Relaxed structures from a DFT study of the etch step (*Si)2SiBr2 + HBr(g) → (*Si)SiBr3 + *SiH (HBr breaking the Si-Si back bond; once the site has reacted with 1 HBr) on Si(111), with one H on each top Si atom

They can include metastable forms, forms that only their symmetry keeps from distorting, and reference structures, such as a clean host or a free molecule. Many lattices were held, and may come from another functional. Learned potentials proposed many of the starting structures, and made any amorphous part.

A slab (3 Br, 19 H and 54 Si atoms), relaxed in r2SCAN+rVV10 with the first 27 atoms held:
76
Lattice="11.531 0 0 -5.7655 9.9861 0 0 0 27.5" pbc="T T F"
H 1.922 1.11 6
H 5.765 1.11 6
H 9.609 1.11 6
H 0 4.438 6
H 3.844 4.438 6
H 7.687 4.438 6
H -1.922 7.767 6
H 1.922 7.767 6
H 5.766 7.767 6
Si 1.922 1.11 7.496
Si 5.765 1.11 7.496
Si 9.609 1.11 7.496
Si 0 4.438 7.496
Si 3.844 4.438 7.496
Si 7.687 4.438 7.496
Si -1.922 7.767 7.496
Si 1.922 7.767 7.496
Si 5.766 7.767 7.496
Si 0 0 8.28
Si 3.844 0 8.28
Si 7.687 0 8.28
Si -1.922 3.329 8.28
Si 1.922 3.329 8.28
Si 5.766 3.329 8.28
Si -3.844 6.657 8.28
Si 0 6.657 8.28
Si 3.844 6.657 8.28
Si 3.857 0.041 10.645
Si 11.514 0.001 10.623
Si 5.758 3.333 10.638
Si 9.6 3.314 10.624
Si 0.042 6.647 10.644
Si 3.841 6.649 10.637
Si -3.804 6.68 10.569
Si 1.914 9.984 10.629
Si 1.914 3.324 10.654
Si -1.912 5.549 11.337
Si 5.82 5.581 11.316
Si -3.837 8.884 11.336
Si -0.013 2.212 11.435
Si 7.674 2.213 11.425
Si -0.005 8.872 11.419
Si 3.83 8.869 11.415
Si 3.833 2.261 11.516
Si 1.954 5.516 11.517
Si -1.988 5.548 13.647
Si 5.849 5.595 13.63
Si -3.877 8.815 13.645
Si -0.047 2.193 13.792
Si 7.645 2.195 13.78
H 4.557 4.844 13.823
Si -0.032 8.853 13.769
Si 3.802 8.854 13.765
Si 3.77 2.15 13.922
Si 1.831 5.514 13.925
Si 1.832 0.967 14.517
Si 9.563 1.08 14.543
Si -0.163 4.432 14.522
Si 7.677 4.428 14.479
Si -1.972 7.736 14.475
Si 5.746 7.764 14.474
Si 5.742 1.07 14.583
Si 1.886 7.764 14.586
Si 3.259 4.094 15.211
H 1.785 0.711 15.979
H 9.569 1.073 16.037
H -0.399 4.516 15.986
H 7.76 4.523 15.962
H -2.021 7.709 15.968
H 5.85 7.799 15.959
H 5.794 1.016 16.073
H 1.888 7.845 16.077
Br 4.79 5.017 16.631
Br 1.981 3.343 16.951
H 6.183 3.23 17.824
Br 7.262 2.528 18.447

A slab (3 Br, 19 H and 54 Si atoms), relaxed in r2SCAN+rVV10 with the first 27 atoms held:
76
Lattice="11.531 0 0 -5.7655 9.9861 0 0 0 27.5" pbc="T T F"
H 1.922 1.11 6
H 5.765 1.11 6
H 9.609 1.11 6
H 0 4.438 6
H 3.844 4.438 6
H 7.687 4.438 6
H -1.922 7.767 6
H 1.922 7.767 6
H 5.766 7.767 6
Si 1.922 1.11 7.496
Si 5.765 1.11 7.496
Si 9.609 1.11 7.496
Si 0 4.438 7.496
Si 3.844 4.438 7.496
Si 7.687 4.438 7.496
Si -1.922 7.767 7.496
Si 1.922 7.767 7.496
Si 5.766 7.767 7.496
Si 0 0 8.28
Si 3.844 0 8.28
Si 7.687 0 8.28
Si -1.922 3.329 8.28
Si 1.922 3.329 8.28
Si 5.766 3.329 8.28
Si -3.844 6.657 8.28
Si 0 6.657 8.28
Si 3.844 6.657 8.28
Si 3.849 0.039 10.628
Si 11.511 0.003 10.623
Si 9.602 3.324 10.618
Si 0.048 6.628 10.628
Si -3.83 6.67 10.585
Si 1.934 9.982 10.624
Si 1.913 3.333 10.654
Si 5.755 3.343 10.651
Si 3.834 6.641 10.653
Si -1.916 5.559 11.329
Si -3.837 8.888 11.322
Si -0.002 8.866 11.327
Si -0.016 2.217 11.426
Si 7.677 2.216 11.409
Si 5.797 5.574 11.403
Si 3.842 8.861 11.44
Si 3.835 2.254 11.515
Si 1.952 5.511 11.555
Si -1.961 5.567 13.635
Si 0.018 8.754 13.63
Si -3.84 8.866 13.624
Si 5.897 5.639 13.747
Si -0.076 2.231 13.777
Si 7.696 2.246 13.758
Si 3.823 8.843 13.799
Si 3.536 2.421 13.914
Si 1.91 5.457 13.983
H 4.621 4.933 14.14
Si -1.943 7.765 14.442
Si 1.784 1.013 14.505
Si 9.575 1.083 14.538
Si -0.136 4.459 14.528
Si 7.732 4.457 14.539
Si 5.815 7.829 14.526
Si 6.094 0.816 14.642
H 4.623 1.398 14.557
Si 1.894 7.724 14.557
Si 3.437 4.264 15.557
H -1.938 7.768 15.935
H 1.766 0.787 15.972
H 9.56 1.114 16.031
H -0.432 4.524 15.981
H 7.927 4.549 16.007
H 6.031 7.948 15.99
H 1.657 7.973 16.002
H 6.228 0.595 16.101
Br 5.324 3.315 16.652
Br 3.838 6.241 16.776
Br 1.927 3.393 17.033

A slab (3 Br, 19 H and 54 Si atoms), relaxed in r2SCAN+rVV10 with the first 27 atoms held:
76
Lattice="11.531 0 0 -5.7655 9.9861 0 0 0 27.5" pbc="T T F"
H 1.922 1.11 6
H 5.765 1.11 6
H 9.609 1.11 6
H 0 4.438 6
H 3.844 4.438 6
H 7.687 4.438 6
H -1.922 7.767 6
H 1.922 7.767 6
H 5.766 7.767 6
Si 1.922 1.11 7.496
Si 5.765 1.11 7.496
Si 9.609 1.11 7.496
Si 0 4.438 7.496
Si 3.844 4.438 7.496
Si 7.687 4.438 7.496
Si -1.922 7.767 7.496
Si 1.922 7.767 7.496
Si 5.766 7.767 7.496
Si 0 0 8.28
Si 3.844 0 8.28
Si 7.687 0 8.28
Si -1.922 3.329 8.28
Si 1.922 3.329 8.28
Si 5.766 3.329 8.28
Si -3.844 6.657 8.28
Si 0 6.657 8.28
Si 3.844 6.657 8.28
Si 3.822 0.012 10.609
Si 7.687 0.004 10.622
Si 11.514 0.007 10.626
Si -1.919 3.326 10.621
Si 5.751 3.334 10.634
Si -3.814 6.673 10.586
Si 1.924 3.338 10.651
Si 0.075 6.629 10.664
Si 3.849 6.646 10.653
Si -1.898 5.56 11.34
Si -0.023 8.881 11.334
Si -0.003 2.223 11.433
Si 3.832 2.209 11.445
Si 7.681 2.225 11.399
Si 5.816 5.57 11.359
Si -3.858 8.874 11.377
Si 3.834 8.872 11.418
Si 2 5.507 11.623
Si -0.117 8.906 13.646
Si 7.713 2.242 13.747
Si 3.396 2.613 13.725
Si -1.935 5.574 13.651
Si 5.825 5.577 13.684
Si -3.915 8.836 13.71
Si -0.031 2.207 13.791
Si 3.78 8.861 13.767
H 4.591 4.795 13.971
Si 1.919 5.507 14.155
Si 1.88 1.027 14.499
Si 5.867 1.059 14.545
Si 9.59 1.086 14.532
H 4.796 2.292 14.462
Si 7.72 4.467 14.483
Si 5.71 7.749 14.519
Si -1.983 7.764 14.475
Si 1.787 7.866 14.524
Si -0.131 4.434 14.565
H 1.907 0.947 15.985
H 5.835 0.975 16.032
H 9.568 1.098 16.027
H -0.477 4.464 16.01
H 7.84 4.514 15.967
H -1.926 7.749 15.968
H 5.777 7.739 16.01
H 1.652 8.187 15.967
Si 2.972 4.932 16.343
Br 5.013 4.065 16.702
Br 1.699 3.451 17.436
Br 3.047 6.69 17.736

A slab (3 Br, 19 H and 54 Si atoms), relaxed in r2SCAN+rVV10 with the first 27 atoms held:
76
Lattice="11.531 0 0 -5.7655 9.9861 0 0 0 27.5" pbc="T T F"
H 1.922 1.11 6
H 5.765 1.11 6
H 9.609 1.11 6
H 0 4.438 6
H 3.844 4.438 6
H 7.687 4.438 6
H -1.922 7.767 6
H 1.922 7.767 6
H 5.766 7.767 6
Si 1.922 1.11 7.496
Si 5.765 1.11 7.496
Si 9.609 1.11 7.496
Si 0 4.438 7.496
Si 3.844 4.438 7.496
Si 7.687 4.438 7.496
Si -1.922 7.767 7.496
Si 1.922 7.767 7.496
Si 5.766 7.767 7.496
Si 0 0 8.28
Si 3.844 0 8.28
Si 7.687 0 8.28
Si -1.922 3.329 8.28
Si 1.922 3.329 8.28
Si 5.766 3.329 8.28
Si -3.844 6.657 8.28
Si 0 6.657 8.28
Si 3.844 6.657 8.28
Si 3.856 0.039 10.646
Si 11.515 0 10.623
Si 5.756 3.333 10.638
Si 9.602 3.316 10.62
Si 0.041 6.649 10.645
Si 3.842 6.648 10.638
Si -3.806 6.68 10.569
Si 1.914 9.981 10.628
Si 1.916 3.324 10.655
Si -1.913 5.55 11.334
Si 5.82 5.579 11.321
Si -3.838 8.883 11.341
Si -0.013 2.213 11.43
Si 7.676 2.214 11.409
Si -0.005 8.874 11.426
Si 3.832 8.868 11.416
Si 3.833 2.258 11.521
Si 1.953 5.517 11.518
Si -1.989 5.554 13.643
Si 5.851 5.59 13.638
Si -3.88 8.81 13.653
Si -0.046 2.196 13.784
Si 7.649 2.197 13.756
H 4.559 4.832 13.821
Si -0.032 8.86 13.779
Si 3.804 8.852 13.767
Si 3.769 2.143 13.93
Si 1.832 5.517 13.927
Si 1.825 0.966 14.516
Si 9.562 1.083 14.531
Si -0.166 4.435 14.513
Si 7.683 4.422 14.477
Si -1.971 7.738 14.482
Si 5.743 7.757 14.486
Si 5.757 1.081 14.588
Si 1.886 7.767 14.589
Si 3.279 4.103 15.199
H 1.751 0.718 15.978
H 9.561 1.086 16.025
H -0.415 4.519 15.976
H 7.77 4.491 15.962
H -2.022 7.695 15.973
H 5.844 7.791 15.971
H 5.853 1.058 16.076
H 1.896 7.844 16.081
Br 4.809 4.941 16.637
Br 1.942 3.366 16.943
H 3.25 1.468 17.87
Br 3.815 0.242 18.362

A slab (3 Br, 19 H and 54 Si atoms), relaxed in r2SCAN+rVV10 with the first 27 atoms held:
76
Lattice="11.531 0 0 -5.7655 9.9861 0 0 0 27.5" pbc="T T F"
H 1.922 1.11 6
H 5.765 1.11 6
H 9.609 1.11 6
H 0 4.438 6
H 3.844 4.438 6
H 7.687 4.438 6
H -1.922 7.767 6
H 1.922 7.767 6
H 5.766 7.767 6
Si 1.922 1.11 7.496
Si 5.765 1.11 7.496
Si 9.609 1.11 7.496
Si 0 4.438 7.496
Si 3.844 4.438 7.496
Si 7.687 4.438 7.496
Si -1.922 7.767 7.496
Si 1.922 7.767 7.496
Si 5.766 7.767 7.496
Si 0 0 8.28
Si 3.844 0 8.28
Si 7.687 0 8.28
Si -1.922 3.329 8.28
Si 1.922 3.329 8.28
Si 5.766 3.329 8.28
Si -3.844 6.657 8.28
Si 0 6.657 8.28
Si 3.844 6.657 8.28
Si 3.856 0.04 10.645
Si 11.515 0.001 10.623
Si 5.758 3.333 10.637
Si 9.604 3.315 10.622
Si 0.041 6.648 10.644
Si 3.842 6.648 10.637
Si -3.805 6.681 10.57
Si 1.914 9.982 10.627
Si 1.915 3.325 10.654
Si -1.913 5.549 11.336
Si 5.821 5.58 11.321
Si -3.838 8.884 11.341
Si -0.011 2.212 11.436
Si 7.676 2.214 11.411
Si -0.005 8.873 11.421
Si 3.832 8.868 11.415
Si 3.834 2.261 11.517
Si 1.953 5.517 11.518
Si -1.99 5.551 13.646
Si 5.852 5.591 13.638
Si -3.879 8.812 13.654
Si -0.042 2.193 13.793
Si 7.65 2.195 13.759
H 4.56 4.834 13.821
Si -0.031 8.86 13.77
Si 3.803 8.851 13.766
Si 3.773 2.147 13.924
Si 1.832 5.518 13.926
Si 1.837 0.966 14.523
Si 9.564 1.081 14.534
Si -0.164 4.434 14.516
Si 7.682 4.42 14.481
Si -1.969 7.738 14.478
Si 5.744 7.758 14.485
Si 5.754 1.078 14.583
Si 1.884 7.768 14.587
Si 3.281 4.107 15.197
H 1.798 0.721 15.988
H 9.559 1.081 16.028
H -0.414 4.521 15.978
H 7.765 4.487 15.966
H -2.014 7.709 15.971
H 5.842 7.791 15.97
H 5.835 1.042 16.071
H 1.887 7.85 16.078
Br 4.809 4.944 16.638
Br 1.941 3.377 16.94
H 3.653 2.086 18.175
Br 4.552 1.216 18.878

A slab (3 Br, 19 H and 54 Si atoms), relaxed in r2SCAN+rVV10 with the first 27 atoms held:
76
Lattice="11.531 0 0 -5.7655 9.9861 0 0 0 27.5" pbc="T T F"
H 1.922 1.11 6
H 5.765 1.11 6
H 9.609 1.11 6
H 0 4.438 6
H 3.844 4.438 6
H 7.687 4.438 6
H -1.922 7.767 6
H 1.922 7.767 6
H 5.766 7.767 6
Si 1.922 1.11 7.496
Si 5.765 1.11 7.496
Si 9.609 1.11 7.496
Si 0 4.438 7.496
Si 3.844 4.438 7.496
Si 7.687 4.438 7.496
Si -1.922 7.767 7.496
Si 1.922 7.767 7.496
Si 5.766 7.767 7.496
Si 0 0 8.28
Si 3.844 0 8.28
Si 7.687 0 8.28
Si -1.922 3.329 8.28
Si 1.922 3.329 8.28
Si 5.766 3.329 8.28
Si -3.844 6.657 8.28
Si 0 6.657 8.28
Si 3.844 6.657 8.28
Si 9.61 3.308 10.627
Si -3.82 6.658 10.592
Si -0.022 6.661 10.59
Si 3.844 6.65 10.628
Si 1.927 9.982 10.623
Si 5.761 9.982 10.622
Si 3.842 0.081 10.665
Si 1.93 3.328 10.659
Si 5.76 3.326 10.66
Si -3.828 8.874 11.341
Si -0.016 8.878 11.339
Si 0.005 2.208 11.427
Si 7.686 2.208 11.431
Si -1.919 5.53 11.38
Si 1.887 5.564 11.37
Si 5.801 5.561 11.373
Si 3.845 8.864 11.415
Si 3.844 2.303 11.639
Si -0.003 8.798 13.649
Si -1.91 5.504 13.715
Si 1.806 5.546 13.697
Si 5.897 5.536 13.703
Si -3.838 8.789 13.652
Si 0.005 2.169 13.781
Si 7.691 2.17 13.786
Si 3.847 8.828 13.766
H 2.987 4.732 14.057
H 4.735 4.7 14.081
Si 3.844 2.13 14.173
Si 9.614 1.057 14.536
Si -0.035 4.396 14.519
Si 7.749 4.399 14.52
Si -1.916 7.72 14.462
Si 1.9 7.737 14.492
Si 5.788 7.728 14.497
Si 1.856 0.936 14.556
Si 5.836 0.942 14.559
H 1.663 0.639 15.998
H 6.024 0.637 16
H 9.616 1.062 16.031
H -0.066 4.473 16.008
H 7.785 4.481 16.008
H -1.915 7.766 15.956
H 1.788 7.809 15.976
H 5.898 7.801 15.982
Si 3.847 3.44 16.334
Br 3.817 5.659 16.661
Br 2.107 2.824 17.594
Br 5.632 2.872 17.554
